First-principles data

When C on O's site in monoclinic ZrO2 in P21/c (charge +3, spin 1/2, on the O site with 3 Zr at a mean 2.09 Å, about C1 symmetry, nucleus: Zr with 6 O at 2.06 to 2.21 Å and 1 C at 2.33 Å, 2.33 Å from the atom with the most spin) is calculated with r2SCAN on HSE06 geometries, the C$_{Q}$(⁹¹Zr) is 38.7 MHz and the Voronoi spin population of the atom is 0.110 electrons. When Fe on Hf's site in HfZrO4 in Pc (polar orthorhombic phase, Hf and Zr in alternate (001) planes, charge +2, spin 2, about C1 symmetry, nucleus: Zr with 7 O at 2.01 to 2.35 Å, 3.28 Å from the atom with the most spin) is calculated with PBEsol on HSE06 geometries (remark: not checked against measurements; a lower, rearranged state exists; the ground state is unsure), the C$_{Q}$(⁹¹Zr) is 32.6 MHz.